DFT results

Q: What does r²SCAN+rVV10 give for monoclinic C₁₂H₉GdN₂O₈ [Cc]?
A: The N 2p orbital occupancy per atom is 3.5, the centroid of the occupied N 2p PDOS (E_VBM = 0) is -4.44 eV, the H 1s orbital occupancy per atom is 0.5, the centroid of the occupied H 1s PDOS (E_VBM = 0) is -6.75 eV, the Gd 5d orbital occupancy per atom is 1.2 and the centroid of the occupied Gd 5d PDOS (E_VBM = 0) is -4.19 eV.

Q: What does r2SCAN give for hexagonal Hf₄InC₂P [P6̄m2]?
A: The Hf 5d orbital occupancy per atom is 2.9, the In 5s orbital occupancy per atom is 1.2, the DOS-weighted average of E − E_F over occupied In 5s states is -5.38 eV, the In 5p orbital occupancy per atom is 2.3, the DOS-weighted average of E − E_F over occupied In 5p states is -2.42 eV and the C 2p orbital occupancy per atom is 3.4.